Computed values

Task: estimate the DFT-r2SCAN result for OsCrLaKO<sub>6</sub> (F-43m).
Answer: theoretical density 7.27 g/cm³, energy relative to competing phases 48 meV atom⁻¹ and cohesive energy per atom 5.63 eV/atom

Task: estimate the DFT-PBE result for Pt<sub>2</sub>LaBa (Fm-3m).
Answer: theoretical density 10.61 g/cm³, energy relative to competing phases 149 meV atom⁻¹, cohesive energy per atom 5.13 eV/atom and total DOS at the Fermi energy 0.51 per eV per atom

Q: What does DFT-r2SCAN give for InLu<sub>3</sub>C (Pm-3m)?
A: The theoretical density is 10.06 g/cm³, the energy relative to competing phases is -196 meV atom⁻¹, the cohesive energy per atom is 5.31 eV/atom and the total DOS at the Fermi energy is 0.07 per eV per atom.

Q: What does r2SCAN+rVV10 give for Sc(SO4)Cl (C2/c)?
A: The theoretical density is 2.72 g/cm³, the energy relative to competing phases is 7 meV atom⁻¹ and the cohesive energy per atom is 5.17 eV/atom.